Simulation summary

When a (001)-oriented CuNbO3 surface [C2/m] (terminated by a half layer of Cu, with O beneath, from the bulk band edges) is calculated with DFT-HSE06, the ionization energy is 6.43 eV.
When ZnTe (F-43m) is measured, the ionisation energy is 5.79 eV. We ran DFT-HSE06 on the (100) surface of ZnTe [F-43m] (ending in half a plane of Zn over Te, from the bulk band edges) and found that its ionization energy is 5.39 eV.
We ran DFT-HSE06 on a (100)-oriented TiAuIn surface [F-43m] (TiIn-terminated, with Au beneath, from the bulk band edges) and found that its ionization energy is 4.73 eV.
When the (100) surface of LaEr3S6 [P21/m] (ending in S over Er, S and S, from the bulk band edges) is calculated with DFT-HSE06 (remark: 4f levels left out), the ionization energy is 5.73 eV.
We ran DFT-HSE06 on a (001)-oriented orthorhombic GdScO3 surface (terminated by 2 O, with O beneath, from the bulk band edges) and found that its ionization energy is 6.65 eV.
We ran DFT-HSE06 on a (010)-oriented Ba2ZnO3 surface [C2/c] (terminated by a half layer of Zn4O2, with Ba2O3 beneath, from the bulk band edges) and found that its ionization energy is 4.89 eV.
When a (100) slab of Al2(B3O7)(OH) [Pnma] (terminated by H (out of O3H), with O, 2 Al, 2 O, 3 O (out of O3H) and 2 O beneath, from the bulk band edges) is calculated with DFT-r2SCAN, the ionization energy is 7.33 eV.
We ran DFT-r2SCAN on the (11-20) surface of Pr3WO6(BO3) [P63] (ending in Pr over Pr and 2 O, from the bulk band edges) (remark: 4f levels left out) and found that its ionization energy is 5.29 eV.
We ran DFT-HSE06 on a (001)-oriented NaLiCO3 surface [P1] (Li-terminated, with Li and O beneath, from the bulk band edges) and found that its ionization energy is 6.38 eV.
When a (010)-oriented C7H8BNO2 surface [P212121] (terminated by H (out of H2N), with 2 H (out of H2O), C (out of CH), C2H (out of C3H2), O, CH (out of C3H2), H (out of CH), 2 C, B, H, O (out of H2O), HN (out of H2N) and C beneath, from the bulk band edges) is calculated with r2SCAN+rVV10, the ionization energy is 5.65 eV.
We ran DFT-HSE06 on a (10-10)-oriented LiPdGaF6 surface [P-31c] (terminated by LiF2 (out of LiGaF4), with GaF2 (out of LiGaF4) and Pd2F4 beneath, from the bulk band edges) and found that its ionization energy is 9.21 eV.
When a (110)-oriented InV2O6 surface [P-1] (terminated by 2 O, with 2 O and V2O beneath, from the bulk band edges) is calculated with r2SCAN+U, the ionization energy is 5.93 eV.
We ran DFT-HSE06 on a (100)-oriented tetragonal CaTiO3 surface (O-terminated, with CaTiO beneath, from the bulk band edges) and found that its ionization energy is 7.29 eV.
When a (001)-oriented ordered Hf0.875Zr0.125O2 surface [P-1] (terminated by 2 O, with 2 Hf, 2 O, 2 O and HfZr beneath, from the bulk band edges) is calculated with DFT-r2SCAN, the ionization energy is 6.90 eV.
When a (110)-oriented Tb2CuGe4O12 surface [P-1] (O-terminated, with GeO, O and O beneath, from the bulk band edges) is calculated with DFT-HSE06 (remark: 4f levels left out), the ionization energy is 8.07 eV.
When a (010)-oriented La2SnO2S3 surface [Pnma] (terminated by a half layer of SnS, with S beneath, from the bulk band edges) is calculated with DFT-r2SCAN, the ionization energy is 5.95 eV.
When a (001)-oriented Se2O5 surface [P21/c] (O-terminated, with O and Se beneath, from the bulk band edges) is calculated with r2SCAN+rVV10, the ionization energy is 8.37 eV.
When the (0001) surface of ZnSbAsO6 [P-31c] (ending in half a plane of Zn over 3 O, from the bulk band edges) is calculated with DFT-r2SCAN, the ionization energy is 7.97 eV.
We ran DFT-HSE06 on a (01-12)-oriented Ag3MnSc3S8 surface [R-3m] (terminated by AgMnScS3 (out of AgMnScS4), with S beneath, from the bulk band edges) and found that its ionization energy is 5.83 eV.
When a (101)-oriented Zr3GeO8 surface [I-42m] (O-terminated, with Zr beneath, from the bulk band edges) is calculated with DFT-HSE06, the ionization energy is 7.28 eV.
When the (110) surface of clinoenstatite (MgSiO3) [P21/c] (ending in 2 O over 2 Mg, from the bulk band edges) is calculated with DFT-r2SCAN, the ionization energy is 7.91 eV.
As measured, SnS (Pnma) has an ionisation energy of 4.71 eV (single crystal, 300 K, XPS). We ran r2SCAN+rVV10 on a (010)-oriented TlI-type SnS surface (Sn-terminated, with S beneath, from the bulk band edges) and found that its ionization energy is 4.20 eV.
We ran r2SCAN+rVV10 on the (001) surface of Ba3Sb4O [P21/c] (ending in Ba over Ba and Sb, from the bulk band edges) and found that its ionization energy is 2.60 eV.
When a (001)-oriented FeSn(PO4)2 surface [P21/m] (O-terminated, with P beneath, from the bulk band edges) is calculated with r2SCAN+U, the ionization energy is 8.43 eV.